{"formula": "aluminium oxide", "case": "O primary knock-on atom (PKA), corundum structure, PKA coordinated by 4 Al, 190-atom supercell at 0 K, recoil direction [-0.23 1 -0.77 0.51], 55° from the direction to a bonded neighbor, impact parameter 0.7 Å with the O atom 2.6 Å ahead, single trajectory, PKA energy 39.1 eV", "xc": "r2SCAN molecular dynamics", "PKA kinetic energy at t = 2.59 fs [eV]": 36.99, "PKA kinetic energy at t = 3.63 fs [eV]": 34.96, "PKA kinetic energy at t = 5.78 fs [eV]": 29.38, "PKA kinetic energy at t = 8.7 fs [eV]": 22.95, "PKA kinetic energy at t = 12.72 fs [eV]": 16.53, "PKA kinetic energy at t = 18.25 fs [eV]": 11.77}